Calculated properties

## CaMg30FeO32 (space group P4/mmm, tetragonal)
r²SCAN+U results
net magnetic moment: 0.06 μB/atom